Computed values

[LAK on r2SCAN geometries] low-density amorphous InGaZnO4 (4.75 g/cm³), In atom (bonded to 6 O; 3.72 Å from the defect) at interstitial H (charge -1; as a hydroxyl; nearest metals Zn at 2.4 Å, Zn at 2.4 Å, Zn at 2.5 Å, Zn at 2.5 Å and Ga at 2.6 Å) (remark: such values missed their lab check, which had only other elements; a learned potential made the glass; it may ionize in a larger cell; metals trap two of the electrons, and in HSE06 such forms are almost never as stable as charge +1): quadrupole coupling C_Q of ¹¹⁵In = 231 MHz